{"formula": "W3Mo2C5", "sg": "Cm, monoclinic", "case": "ε_biax = +1.5% in the (100) plane", "xc": "DFT-PBEsol", "density of states within about 0.2 eV of the Fermi level [states/eV per atom]": 0.178, "energy relative to the unstrained cell [meV/atom]": 11.49, "mean in-plane stress, positive in tension [GPa]": 11.99}
{"formula": "PdAu", "sg": "R-3m, rhombohedral", "case": "ε_biax = -1% in the (10-10) plane", "xc": "DFT-PBEsol", "volume [Å³/atom]": 16}
{"formula": "SnZnO2", "sg": "P21/m", "xc": "DFT (LDA)", "mean electron effective mass [m_e]": 0.40}
{"formula": "PdNi3Ge2Si2", "sg": "Pm", "xc": "MACE-MPA-0 (machine-learned potential)", "formation energy [eV/atom]": -0.4}
{"formula": "GeSb2S2Te2", "sg": "R3m, rhombohedral", "xc": "HSE03", "remark": "doubtful: the step to a band edge, which was taken from another method's bands, may not hold here", "calculated smallest direct gap [eV]": 0.473}
{"formula": "Co4TiAl3", "sg": "Im-3m", "case": "on the lattice of Co4Al3Fe", "xc": "DFT (LDA)", "net magnetic moment [μB/atom]": 0.0}
{"formula": "ZrSi4CGe4", "sg": "R3m", "case": "at 3 GPa", "xc": "vdW-DF2", "volume [Å³/atom]": 21}
{"formula": "SiC", "sg": "R-3m, rhombohedral", "xc": "GFN1-xTB (tight binding)", "calculated band gap [eV]": 0.0, "experimental value": "SiC (6H, P63mc): band gap = 2.86 eV (300 K)"}